Calculated properties

compound & system & method & remark & result \\
\hline
monolayer of WSe$_{2}$ atop a polar In$_{2}$S$_{3}$ monolayer isostructural with α-In$_{2}$Se$_{3}$ & 2×2 on √3×√3 cells at 30° twist, polar layer strained to fit, change on reversing P from away from WSe$_{2}$ to toward it & rev-vdW-DF2 & not checked against measurements; rough, as the gap is nearly or fully closed & electrostatic potential step change, top minus bottom vacuum 2.461 V \\
monolayer HfSe$_{2}$ supported by a polar CuBiP$_{2}$Se$_{6}$ monolayer & √3 × √3 R30° on 1 × 1, polar layer strained to fit, switching from the away-from-HfSe$_{2}$ to the toward-HfSe$_{2}$ dipole state & optB86b-vdW & not checked against measurements & electrostatic potential step change, top minus bottom vacuum 0.628 V; change in conduction band alignment (CBM of HfSe$_{2}$ referenced to the polar layer's CBM) -0.344 eV; Δ[⟨φ⟩(HfSe$_{2}$ atoms) − ⟨φ⟩(polar-layer atoms)] 0.314 V \\
monolayer of HfSe$_{2}$ atop a polar In$_{2}$S$_{3}$ monolayer isostructural with α-In$_{2}$Se$_{3}$ & 1×1 stacked on 1×1, lattice mismatch accommodated by straining the polar layer, when its dipole moment, initially directed away from HfSe$_{2}$, is reversed & HSE06-D3(BJ) on r²SCAN+rVV10 geometries & not checked against measurements & electrostatic potential step change, top minus bottom vacuum 3.438 V \\
monolayer of HfSe$_{2}$ atop a polar Ga$_{2}$Se$_{3}$ monolayer isostructural with α-In$_{2}$Se$_{3}$ & 1×1 stacked on 1×1, lattice mismatch accommodated by straining the polar layer, when its dipole moment, initially directed away from HfSe$_{2}$, is reversed & rev-vdW-DF2 & not checked against measurements; rough, as the gap is nearly or fully closed & electrostatic potential step change, top minus bottom vacuum 1.931 V \\